First-principles data

formula & symmetry & case & functional & result \\
\hline
Pt2GeSi & Pm & neutral Ge-on-Si antisite (site 4 of 4), 32-atom cell & rev-vdW-DF2 & density of states within about 0.4 eV of the Fermi level 0.267 states/eV per atom \\
InGaAl2P4 & P3m1 & - & PBEsol & volume 21.5 Å³ per atom \\
Hf$_{2}$TiNiSi$_{4}$ & Pm, monoclinic & - & r2SCAN & density of states within about 0.4 eV of the Fermi level 0.493 states/eV per atom; energy of mixing from Ti3NiSi4 and Hf3NiSi4 in the Pm structure 11.04 meV/atom \\
wurtzite InN & P63mc & S substituting for N, 1 in 18 & PBEsol & lattice constant a 3.564 Å; lattice constant c 5.777 Å; mean distance from the doped site to its 4 nearest neighbours 2.494 Å; change in volume per atom 3.190 % \\
Cd$_{3}$HgTe$_{4}$ & P$\bar{4}$3m, cubic & sulfur substitutional on tellurium (STe), 1-in-16 replacement & PBEsol & substitution energy -0.21 eV \\
Si2GeSn & Cm & (010) surface, 5.1 Å film & PBEsol & surface energy 0.55 J/m² \\
boron nitride (BN) & - & carbon substitutional on nitrogen (CN) in a sheet, with 6.25% carbon & HSE06@PBE & computed widest gap near the Fermi level 3.575 eV; computed gap between filled and empty levels 2.016 eV; net spin moment of the cell 1 μB; largest spin moment on one atom 0.188 μB \\
Al$_{2}$NP & P$\bar{4}$m2, tetragonal & - & PBEsol+D3 & computed smallest direct gap 1.623 eV \\